With LDA, we obtain for Y2BiO2 (I4/mmm) (+1.5% biaxial strain in the (001) plane) an energy difference ΔE with respect to the unstrained lattice of 5.337 meV atom⁻¹ and an avg. in-plane stress (+ = tension) of 2.938 GPa.
Calculations on an isolated sheet of CdSeMoO6 (+1% biaxial strain in its plane) with PBEsol yield an energy difference ΔE with respect to the unstrained lattice of 0.869 meV atom⁻¹ and an average in-plane stress (tensile positive) of 1.292 N/m.
With SevenNet-0 (machine-learned potential), we obtain for SnGeSi2O8 (Pm) (+2% biaxial strain in the (010) plane) an energy difference ΔE with respect to the unstrained lattice of 8.799 meV atom⁻¹ and an avg. in-plane stress (+ = tension) of 7.110 GPa.
With PET-OMAD-S (machine-learned potential), we obtain for RhCuAl4 (I422) (+2% uniaxial strain along [001]) an energy difference ΔE with respect to the unstrained lattice of 2.245 meV atom⁻¹ and a uniaxial normal stress (compression negative) of 2.314 GPa.
With PBEsol, we obtain for a sheet of HfSnS2Se2 (+1% uniaxial strain along a shortest lattice vector) an energy difference ΔE with respect to the unstrained lattice of 0.741 meV atom⁻¹ and an in-plane uniaxial stress (+ tensile, − compressive) of 0.655 N/m.
With PBE, we obtain for Au2BiAsO8 (C2) (+2% uniaxial strain along [100]) an energy difference ΔE with respect to the unstrained lattice of 0.742 meV atom⁻¹ and a uniaxial normal stress (compression negative) of 0.654 GPa.
Calculations on NiCuAl2 (P4/mmm) (+2% biaxial strain in the (001) plane) with MACE-MPA-0 (machine-learned potential) yield an energy difference ΔE with respect to the unstrained lattice of 2.690 meV atom⁻¹ and an avg. in-plane stress (+ = tension) of 1.797 GPa.
With PET-OMat-S (machine-learned potential), we obtain for an isolated sheet of tin disulfide (+3% biaxial strain in its plane) an energy difference ΔE with respect to the unstrained lattice of 17.43 meV atom⁻¹ and an average in-plane stress (tensile positive) of 2.189 N/m.